Calculated properties

monoclinic CH3Cl3Te (#14)
functional: r2SCAN+rVV10
enthalpy of formation: -0.49 eV per atom

tetragonal VAu2Zn (#123)
functional: r2SCAN
bulk modulus K: 139 GPa

monoclinic La2GeRuO8 (#5)
functional: r2SCAN
La 5d orbital occupancy per atom: 1.1
barycentre of the filled part of the La 5d band referenced to the valence band edge Ev: -3.53 eV
La 4f orbital occupancy per atom: 0.2
barycentre of the filled part of the La 4f band referenced to the valence band edge Ev: -2.54 eV
Ge 4s orbital occupancy per atom: 0.6
barycentre of the filled part of the Ge 4s band referenced to the valence band edge Ev: -7.12 eV

CsRb(BH4)2 (P-3m1)
functional: r2SCAN
enthalpy of formation: -0.45 eV per atom

NaFeN (P21/c)
functional: r2SCAN
effective mass of electrons: 1.40 m0

monoclinic Sr2Pt2Si (#15)
functional: r2SCAN
stiffness coefficient c44: 27.6 GPa
stiffness coefficient c55: 44.0 GPa
stiffness coefficient c66: 37.4 GPa
stiffness coefficient c15: -8.4 GPa
stiffness coefficient c25: -0.8 GPa
stiffness coefficient c35: -14.3 GPa

trigonal Dy2O2S (#164)
functional: r2SCAN
magnitude of e²qQ/h at the S site: 2.74 MHz
highest pure quadrupole resonance frequency of sulfur: 1.37 MHz

rhombohedral Sc8Ge3AsTe4 (#166)
functional: r2SCAN
position of the reflectivity dip: 520 nm
reflectance at the dip: 38 %

tetragonal RbKGa3 (#139)
functional: r2SCAN
enthalpy of formation: -0.22 eV per atom

rhombohedral BiNiSc2O6 (#146)
functional: r2SCAN+U
average partial charge on bismuth by Bader partitioning: 2.11 e
average partial charge on nickel by Bader partitioning: 1.35 e
average partial charge on scandium by Bader partitioning: 2.10 e
average partial charge on oxygen by Bader partitioning: -1.28 e

triclinic AcAg2HgF8 (#2)
functional: r2SCAN
N(EF) including spin-orbit coupling: 0.65 per eV per atom

rhombohedral Fe6Pd12Cu (#148)
functional: r2SCAN
average partial charge on iron by Bader partitioning: 0.67 e
average partial charge on palladium by Bader partitioning: -0.36 e
average partial charge on copper by Bader partitioning: 0.26 e

BaSnTe2F (P4/nmm)
functional: r2SCAN+rVV10
mean atomic volume: 29.1 Å3/atom

monoclinic CdPu2O8 (#12)
functional: r2SCAN
effective electron mass in the b direction: 1.3 m0

triclinic C8H5BrN2S (#2)
functional: r2SCAN+rVV10
S 3p orbital occupancy per atom: 3.8
barycentre of the filled part of the S 3p band referenced to the valence band edge Ev: -3.70 eV
Br 4p orbital occupancy per atom: 4.9
barycentre of the filled part of the Br 4p band referenced to the valence band edge Ev: -2.68 eV

orthorhombic Zr4RhN2 (#63)
functional: r2SCAN
mean Bader atomic volume of zirconium: 14.1 Å³
mean Bader atomic volume of rhodium: 26.1 Å³
mean Bader atomic volume of nitrogen: 13.1 Å³